When Al(CH3)I* → Al(CH3)* + I*, Al/Cu-terminated θ-CuAl2(101) is calculated with optB88-vdW//rev-vdW-DF2 (remark: the same calculation in rev-vdW-DF2 missed its lab check), the forward activation barrier from the adsorbed reactant is 0.23 eV.
We ran rev-vdW-DF2 on the reaction Ru(PhEt)(chd)* → Ru(cyclo[CH2CHCHCHCHCH])(PhEt)* + H* on Ru(10-15) precovered with 5.9 CO per nm² (1.69 nm² cell, PhEt: ethylbenzene, chd: 1,3-cyclohexadiene) (remark: this method missed its lab check on clean surfaces' barriers; a bond is so stretched that an adsorbate may be little more than its pieces; an adsorbate's ring lies on the surface, and has nearly left its metal) and found that its forward activation barrier from the adsorbed reactant is 0.43 eV.
We ran r²SCAN+rVV10//rev-vdW-DF2 on CH3CH2I* → CH2CH2I* + H* on Ir(111) precovered with 7.8 Cl/nm² (surface cell area 1.03 nm²) (remark: the same calculation in rev-vdW-DF2 missed its lab check on clean surfaces' barriers; the barrier may be too high, as the path starts above the reactants' lowest state; the layer rearranges into a higher form than its reference, and a lower one may exist; the search may have missed a lower arrangement of the layer) and found that its forward activation barrier from the adsorbed reactant is 1.29 eV, its transition-state energy relative to the separately adsorbed products is 0.18 eV, its E_TS relative to the gas-phase reactant is 0.69 eV and its change in transition-state energy from the clean surface, with both energies relative to the gas is 1.88 eV.
When the surface reaction Mo(C6H6)2_ads → Mo(C6H6)_ads + C6H6_ads over Mo(111) is calculated with optB88-vdW//rev-vdW-DF2 (remark: the same calculation in rev-vdW-DF2 missed its lab check; the path may rise further; only an estimate, as no saddle converged), the forward activation barrier from the adsorbed reactant is 1.53 eV and the E_TS relative to the gas-phase reactant is 0.16 eV.
We ran r²SCAN+rVV10//rev-vdW-DF2 on the surface reaction CHCHCCHCHCO_ads → CHCHCCHCH_ads + CO_ads over Rh(100) (remark: the same calculation in rev-vdW-DF2 missed its lab check) and found that its forward activation barrier from the adsorbed reactant is 0.61 eV.
When the reaction CHCHCCH* → C2H2* + CHC* on Al-terminated NiAl(100) is calculated with RPBE//rev-vdW-DF2, the forward activation barrier from the adsorbed reactant is 1.76 eV.